Calculated properties

- initially bare (110)-oriented rutile TiO2 after replacement of 0.9 × 10¹⁴ O atoms/cm² with 2 Br per atom removed, 1.15 nm² cell: r2SCAN+rVV10 (remark: a rebuilt layer, which a real surface needn't reach; from a provisional projection; sensitive to the slab's thickness) mean Br-Ti ICOHP (added Br bonded to 2 Ti) -2.42 eV, mean Br-Ti bond order ICOBI (added Br bonded to 2 Ti) 0.45